Calculated properties

According to r2SCAN, MoCoP (molybdenum cobalt phosphide) [Pnma, no. 62] has a root-mean-square Fermi velocity of 2.62 10⁵ m/s.
According to DD-r2SCANH with spin-orbit coupling, Sr₃CaNb₂O₉ (strontium calcium niobium oxide) [P-3c1, no. 165] has a computed band gap of 5.61 eV.